First-principles data

Crystal  Symmetry  Case  Functional  Result
GeV2O4  Fd-3m  (001) surface, slab: large  learned potential, on a structure that it relaxed and DFT didn't  machine-learning force field (MLFF) adsorption energy ΔE_ads of H at a geometry relaxed only with the MLFF -0.48 eV
CoLa2LiO6  R-3  -  DFT (r2SCAN)  rigidity modulus 47 GPa; E-modulus 127 GPa
CaO4SiSr  P2_1/c  -  G₀W₀@r²SCAN  calculated fundamental band gap from G₀W₀ 7.72 eV
Zn2As2O7  Fdd2  -  DFT (r2SCAN)  magnetic moment per atom 0.0 μB per atom
KSr7As3Te3  R3  -  r²SCAN+rVV10  magnetic moment per atom 0.0 μB per atom
F6IrRu  R-3  -  hybrid DFT (HSE06)  calculated bandgap energy 2.5 eV
B2Mo2Ru(310) slab  P4/mbm  -  DFT (r2SCAN)  work function φ 4.5 eV
Cs2NiO2  I4/mmm  -  hybrid DFT (HSE06)  calculated bandgap energy 4.2 eV